Calculated properties

With PBEsol on r2SCAN geometries, we obtain for the recoil ejection of Si2HF3 from the surface of H-covered Si(111) (one H on each first-layer Si) after incorporating 2.6 HF units per nm² of surface (Si$_2$HF$_3$ group with 2 Si–Si bonds to the solid and its Si at 2.96 Å below the outermost atom, launched as a whole along the outward normal, 1.15 nm² surface cell, T = 0 K) (remark: the same calculation in r2SCAN missed its lab check on differences between elements' cohesive energies) an unrelaxed binding energy of Si$_2$HF$_3$ (cost of removal as a neutral unit, all atoms fixed) of 4.98 eV.
Calculations on the recoil ejection of F from the surface of initially bare monoclinic HfO2(-111), then modified (O replaced by 2 F: 0.8 per nm²) (kick along the outward normal to the F atom, which has 3 F-Hf bonds to the surface and is outermost, 1.31 nm² cell at 0 K) with r2SCAN (remark: not checked against measurements) yield an energy required to fully detach neutral F without re-optimisation of any atomic positions of 7.03 eV.
With r2SCAN+rVV10 on r2SCAN geometries, we obtain for the recoil ejection of H from the surface of a-SiO$_2$ with OH (reconstructed) + 0.7 HCl nm⁻² (kick along the outward normal to the H atom and not to its ligands, which has 1 H-Cl bond to the surface or its ligands and lies 0.71 Å below the highest atom, 1.45 nm² cell at 0 K) (remark: not checked against measurements; a learned potential made the glass) an energy required to fully detach neutral H without re-optimisation of any atomic positions of 4.74 eV.